Simulation summary

Calculations on InMo3 [#123] with HSE12s yield a bulk modulus B_0 of 176 GPa.
With PET-OMat-S (machine-learned potential), we obtain for RuPdCaGe2 [#119] a bulk modulus B_0 of 98 GPa.
Calculations on BaS [#194] with PBEsol yield a bulk modulus B_0 of 45 GPa. In experiments on BaS (6-coordinated), the bulk modulus is 55.1 GPa.
With WC, we obtain for PdScAs [#216] a bulk modulus B_0 of 120 GPa.